Crystal	Space group	System	Theory	Remark	Result
carbon	Fd$\bar{3}$m	substitutional H dopant, -1 charge state with 2 unpaired electrons, H displaced from the lattice site on relaxation	r2SCAN meta-GGA	-	on-site force constant of H along the softest direction 6.2 eV/Å²; H self-force constant in the principal direction of intermediate stiffness 6.2 eV/Å²; largest eigenvalue of the on-site force-constant matrix of H 33.3 eV/Å²
H-covered Ge(001)-2×1, with its top layer of Si	-	reaction H* + H* → H2(g) (recombinative desorption) with one atom from each of two neighbouring top atoms that aren't dimerised (SiH-H and SiH-H), 2.56 nm² surface cell	transition-state theory on r2SCAN+rVV10	this method missed its lab check on barriers; a lower path may exist	log10[k(300 °C)/s⁻¹] -7.8; log10[k(400 °C)/s⁻¹] -4.3; log10[k(500 °C)/s⁻¹] -1.7
a-SiO$_2$ slab with 4.1 surface OH per nm²	-	reaction O-H* + HBpin → O-B(pin)* + H2 (HBpin = pinacolborane), 1.45 nm² supercell	optB88-vdW//r2SCAN+rVV10	r2SCAN+rVV10 missed its lab check on barriers; one patch of a glass that a learned potential made; the slab has a lower form	activation barrier from the adsorbed state 1.47 eV; E$_{TS}$ − E(separated reactants) 0.26 eV
amorphous Si$_3$N$_4$ surface with 4.3 NH$_2$ nm⁻² and 4.3 NH nm⁻²	-	(1-ethyl-1,4-cyclohexadiene)(ethylbenzene)ruthenium adsorbed on a full inhibitor layer of acetylacetone (enol) (bound by Hacac + NH2* → C5H7O2* + NH3; 3.4 per nm²), less one molecule per cell,, 1.16 nm² supercell	transition-state theory on r2SCAN+rVV10	not checked against measurements; one patch of a glass that a learned potential made; the slab has a lower form; with estimated vibrations	E$_a$(molecular desorption, 250 °C) in the Arrhenius rate law 0.74 eV; log10 of the prefactor of molecular desorption in s⁻¹ at 250 °C 19.1; log10(k$_{des}$/s⁻¹) for molecular desorption at 150 °C 10.3; log10(k$_{des}$/s⁻¹) for molecular desorption at 250 °C 12.0; log10(k$_{des}$/s⁻¹) for molecular desorption at 350 °C 13.1